First-principles data

When TiCuB (space group No. 63) (under biaxial strain of -0.75% in the (001) plane) is calculated with r2SCAN, the density of states within about 0.2 eV of the Fermi level is 0.327 states/eV per atom, the energy relative to the unstrained cell is 1.523 meV/atom and the mean in-plane stress, positive in tension is -2.996 GPa.

When La2NiC2 (space group No. 139) is calculated with PBEsol+SOC, the density of states within about 0.2 eV of the Fermi level is 1.057 states/eV per atom.

When TaNbCo6 (space group No. 225) (under biaxial strain of +3% in the (110) plane) is calculated with vdW-DF3-opt2, the density of states within about 0.2 eV of the Fermi level is 1.020 states/eV per atom, the energy relative to the unstrained cell is 30.93 meV/atom and the mean in-plane stress, positive in tension is 14.22 GPa.

We ran PBEsol on Ti3Mo2Ni (space group No. 123) and found that its density of states within about 0.2 eV of the Fermi level is 1.068 states/eV per atom, its shear modulus (Hill average) is 39.11 GPa, its Young's modulus (Hill average) is 109.4 GPa, its elastic constant C11 is 250.7 GPa, its elastic constant C12 is 157.5 GPa and its elastic constant C13 is 128.5 GPa.